Simulation summary

formula  symmetry  theory  density of states within about 0.2 eV of the Fermi level [states/eV per atom]  mean Fermi velocity [10⁵ m/s]  spin polarisation near the Fermi level [%]  largest spin moment on one atom [μB]
ZrVN2  P-3m1  DFT (PBE)  0.610  2.923  13.09  0.643